Computed values

At the PBEsol level, B1 PbS (ε_[111] = +3.6%, uniaxial) shows an energy relative to the unstrained cell of 5.393 meV/atom and a uniaxial stress, positive in tension of 1.965 GPa.